formula	theory	remark	result
loss of one Cl atom from adsorbed AlHCl2 to the Mo(110) surface, leaving AlHCl* and Cl*	harmonic transition-state theory on r2SCAN+rVV10//rev-vdW-DF2	the same calculation in rev-vdW-DF2 missed its lab check on barriers; no saddle was found on the path	log₁₀ of the forward rate constant k_f (s⁻¹) at 200 °C 13.0; log₁₀ of the forward rate constant k_f (s⁻¹) at 300 °C 13.1; log₁₀ of the forward rate constant k_f (s⁻¹) at 400 °C 13.1; log₁₀(k_−1/s⁻¹), reverse step, per site with θ = 1 for each reacting adsorbate, T = 300 °C 6.6; base-10 logarithm of the reactive sticking coefficient at 300 °C 0.0
SiCl(a) → Cl(a) + Si(a) dissociation step on the Ru(0001) facet	harmonic transition-state theory on rev-vdW-DF2	this method missed its lab check on barriers	log₁₀ of the forward rate constant k_f (s⁻¹) at 200 °C 7.8; log₁₀ of the forward rate constant k_f (s⁻¹) at 300 °C 8.6; log₁₀ of the forward rate constant k_f (s⁻¹) at 400 °C 9.2; log₁₀(k_−1/s⁻¹), reverse step, per site with θ = 1 for each reacting adsorbate, T = 300 °C 6.0